First-principles data

At the PET-OMat-S (machine-learned potential) level, rhombohedral Sn2Pb3Se2Te3 (space group No. 166) shows a Hill-averaged shear modulus G_H of 20.89 GPa, an isotropic Young's modulus in the Voigt–Reuss–Hill (VRH) scheme of 53.84 GPa, a C11 of 69.49 GPa, a C12 of 23.83 GPa, a C13 of 34.73 GPa and a C33 of 56.77 GPa. At the PET-OMAD-S (machine-learned potential) level, orthorhombic Cd4Sn3S7 (space group No. 44) shows a Hill-averaged shear modulus G_H of 24.82 GPa, an isotropic Young's modulus in the Voigt–Reuss–Hill (VRH) scheme of 66.37 GPa, a Poisson's ratio (Hill) of 0.337, a polycrystalline longitudinal sound velocity of 4.198 km/s, a speed of sound (shear waves, polycrystal) of 2.081 km/s and a Debye temperature from elastic wave velocities of 250.8 K. According to MACE-MPA-0 (machine-learned potential), Cu3Au-type VPt3 has a Hill-averaged shear modulus G_H of 116.2 GPa, an isotropic Young's modulus in the Voigt–Reuss–Hill (VRH) scheme of 302.9 GPa, a C11 of 374.3 GPa, a C12 of 197.2 GPa, a C44 of 139.4 GPa and a Poisson's ratio (Hill) of 0.303. According to PET-OMAD-S (machine-learned potential), tetragonal LiAlS2 (space group No. 122) has a Hill-averaged shear modulus G_H of 21.44 GPa, an isotropic Young's modulus in the Voigt–Reuss–Hill (VRH) scheme of 55.64 GPa, a C11 of 65.95 GPa, a C12 of 29.20 GPa, a C13 of 39.90 GPa and a C33 of 64.14 GPa. At the GGA-PBEsol level, rhombohedral SrBiFeNbO6 (space group No. 146) (remark: doubtful: the cell is unstable against strain in DFT) shows a Hill-averaged shear modulus G_H of 45.10 GPa, an isotropic Young's modulus in the Voigt–Reuss–Hill (VRH) scheme of 118.5 GPa, a C11 of 178.4 GPa, a C12 of 89.38 GPa, a C13 of 74.90 GPa and a C33 of 136.3 GPa. According to GGA-PBEsol, trigonal In3AlGa2P3Sb3 (space group No. 157) (cell parameters taken from In3AlGa2As3Sb3) has a Hill-averaged shear modulus G_H of 29.07 GPa, an isotropic Young's modulus in the Voigt–Reuss–Hill (VRH) scheme of 71.75 GPa, a C11 of 87.56 GPa, a C12 of 28.17 GPa, a C13 of 17.44 GPa and a C33 of 103.3 GPa. At the GGA-PBEsol level, hexagonal VCrPt6 (space group No. 187) shows a Hill-averaged shear modulus G_H of 86.30 GPa, an isotropic Young's modulus in the Voigt–Reuss–Hill (VRH) scheme of 233.7 GPa, a C11 of 410.7 GPa, a C12 of 186.8 GPa, a C13 of 204.9 GPa and a C33 of 390.6 GPa. At the PET-OMat-S (machine-learned potential) level, tetragonal NbRu4Ge3 (space group No. 139) shows a Hill-averaged shear modulus G_H of 56.04 GPa, an isotropic Young's modulus in the Voigt–Reuss–Hill (VRH) scheme of 154.3 GPa, a C11 of 276.3 GPa, a C12 of 163.3 GPa, a C13 of 177.6 GPa and a C33 of 291.0 GPa. According to MACE-MPA-0 (machine-learned potential), orthorhombic Th4N2Sb2SO (space group No. 21) has a Hill-averaged shear modulus G_H of 33.96 GPa, an isotropic Young's modulus in the Voigt–Reuss–Hill (VRH) scheme of 89.44 GPa, a Poisson's ratio (Hill) of 0.317, a polycrystalline longitudinal sound velocity of 3.709 km/s, a speed of sound (shear waves, polycrystal) of 1.920 km/s and a Debye temperature from elastic wave velocities of 226.7 K. At the EAM (force field) level, trigonal CoPt2Cu2 (space group No. 164) shows a Hill-averaged shear modulus G_H of 49.14 GPa, an isotropic Young's modulus in the Voigt–Reuss–Hill (VRH) scheme of 134.4 GPa, a C11 of 255.6 GPa, a C12 of 159.9 GPa, a C13 of 113.4 GPa and a C33 of 247.4 GPa. At the MACE-MPA-0+D3(BJ) (machine-learned potential) level, Mg2AgAlSe4 (space group I-42m) shows a Hill-averaged shear modulus G_H of 15.82 GPa, an isotropic Young's modulus in the Voigt–Reuss–Hill (VRH) scheme of 43.19 GPa, a C11 of 67.92 GPa, a C12 of 48.06 GPa, a C13 of 46.75 GPa and a C33 of 63.29 GPa. According to PET-MAD-S 1.6 (machine-learned potential), orthorhombic BiVO4 (space group No. 63) has a Hill-averaged shear modulus G_H of 29.41 GPa, an isotropic Young's modulus in the Voigt–Reuss–Hill (VRH) scheme of 75.98 GPa, a Poisson's ratio (Hill) of 0.292, a polycrystalline longitudinal sound velocity of 4.239 km/s, a speed of sound (shear waves, polycrystal) of 2.298 km/s and a Debye temperature from elastic wave velocities of 302.3 K. According to PET-OMat-S (machine-learned potential), NiAs-type NbS has a Hill-averaged shear modulus G_H of 100.4 GPa, an isotropic Young's modulus in the Voigt–Reuss–Hill (VRH) scheme of 252.2 GPa, a C11 of 260.2 GPa, a C12 of 112.5 GPa, a C13 of 125.8 GPa and a C33 of 308.9 GPa. At the PET-MAD-S 1.6 (machine-learned potential) level, cubic Sr2Au6Pb (space group No. 225) shows a Hill-averaged shear modulus G_H of 11.40 GPa, an isotropic Young's modulus in the Voigt–Reuss–Hill (VRH) scheme of 32.17 GPa, a C11 of 93.26 GPa, a C12 of 44.43 GPa, a C44 of 6.46 GPa and a Poisson's ratio (Hill) of 0.412. At the GGA-PBEsol level, NaCaLaBr6 (space group P3) (on the lattice of NaPbLaBr6) shows a Hill-averaged shear modulus G_H of 13.19 GPa, an isotropic Young's modulus in the Voigt–Reuss–Hill (VRH) scheme of 34.61 GPa, a C11 of 45.15 GPa, a C12 of 19.46 GPa and a C13 of 26.07 GPa. According to PET-OMat-S (machine-learned potential), YRu2Cu3 (space group P6/mmm) has a Hill-averaged shear modulus G_H of 46.67 GPa, an isotropic Young's modulus in the Voigt–Reuss–Hill (VRH) scheme of 125.7 GPa, a C11 of 189.7 GPa, a C12 of 142.5 GPa, a C13 of 71.01 GPa and a C33 of 280.7 GPa.